* WTe2 (R3m): r2SCAN+rVV10 average frequency weighted by the W partial VDOS 147 cm^-1, average frequency weighted by the Te partial VDOS 144 cm^-1
* orthorhombic neodymium manganite: r2SCAN+U average frequency weighted by the Nd partial VDOS 138 cm^-1, average frequency weighted by the Mn partial VDOS 285 cm^-1, average frequency weighted by the O partial VDOS 397 cm^-1